DFT results

Q: What does HSE06 hybrid DFT give for a neutral Pt vacancy (site 4 of 4) in Ti2Pt9In (space group P4/mmm) (24-atom cell, from the pure elements) (remark: doubtful: it includes the strain energy of another functional's geometry)?
A: The formation energy E$_{f}$ is 1.82 eV.

Task: estimate the MACE-MPA-0 (machine-learned potential) result for VCrRu$_{10}$ (space group P1, No. 1).
Answer: ΔE$_{f}$ -0.03 eV/atom

Q: What does r2SCAN meta-GGA give for a two-dimensional crystal of In$_{2}$SeS?
A: The IP is 6.38 eV.

Q: What does HSE12s give for a neutral Ir interstitial in Mg3Y3IrPt2 (space group P31m) (27-atom cell)?
A: The DOS near E$_{F}$ (about ±0.4 eV) is 0.504 states/eV per atom.

Task: estimate the r2SCAN meta-GGA result for the (11-20) surface of ZrAuIn (space group P63mc) (6.9 Å film).
Answer: DOS near E$_{F}$ (about ±0.2 eV) 0.875 states/eV per atom

Q: What does HSE06 hybrid DFT give for the (010) surface of Ag2CdSiSSe3 (space group Cm) (12.2 Å film)?
A: The calculated band gap E$_{g}$ is 1.96 eV.

Q: What does DFT (PBEsol) give for In substituting for Al in BeGaAlSe4 (space group I-4) (1 in 8)?
A: The substitution energy E$_{sub}$ is 0.87 eV.

Q: What does r2SCAN meta-GGA give for Hf substituting for Ti (11-fold site) in Ti6GeSi2 (space group P31m) (1 in 18)?
A: The unit-cell parameter a is 6.912 Å, the unit-cell parameter c is 3.483 Å, the average distance from the impurity site to the 11 nearest atoms is 2.894 Å and the change in cell volume per atom is 1.078 %.

Task: estimate the r2SCAN meta-GGA result for the (110) surface of VRuRhZn (space group F-43m) (6.3 Å film).
Answer: calculated band gap E$_{g}$ 0.00 eV

Q: What does r2SCAN meta-GGA give for a neutral Al-on-Y antisite (AlY) in Y$_{3}$IrPd$_{2}$Al$_{3}$ (space group P31m, No. 157) (27-atom cell)?
A: The average outward breathing displacement of the defect's nearest neighbours is -0.109 Å and the maximum change in position of a host atom is 0.311 Å.

Task: estimate the CHGNet 0.3.0 (machine-learned potential) result for a (100)-oriented TiNi$_{8}$ surface (space group I4/mmm, No. 139) (7.4 Å film).
Answer: specific surface energy 1.78 J m-2

Task: estimate the HSE06 hybrid DFT result for a (0001)-oriented La$_{2}$Se$_{3}$ surface (space group R$\bar{3}$c, No. 167) (13.0 Å film).
Answer: IP 7.29 eV

Q: What does DFT (PBEsol) give for a (101)-oriented W$_{5}$Mo surface (space group P4/mmm, No. 123) (12.0 Å film)?
A: The DOS near E$_{F}$ (about ±0.2 eV) is 0.699 states/eV per atom.

Q: What does r²SCAN+D3(BJ) give for a (001)-oriented θ-CuGa$_{2}$ surface (17.3 Å film) (remark: doubtful: it includes the strain energy of another functional's geometry)?
A: The specific surface energy is 1.39 J m-2.

Task: estimate the r2SCAN meta-GGA result for a (110)-oriented Y$_{5}$AuCu$_{4}$ surface (space group P4/mmm, No. 123) (9.8 Å film).
Answer: average nearest-neighbour interatomic distance 2.837 Å, slab thickness between the outermost nuclei 7.635 Å and separation of the closest pair of atoms 2.800 Å

Q: What does HSE06 hybrid DFT give for a Fe atom occupying an Au lattice site (FeAu) in δ-AuSn (1 in 16)?
A: The DOS near E$_{F}$ (about ±0.4 eV) is 0.282 states/eV per atom, the spin polarization near the Fermi level is -4.21 %, the cell spin magnetic moment is 2.962 μB and the max. atomic spin moment m$_{s}$ is 3.119 μB.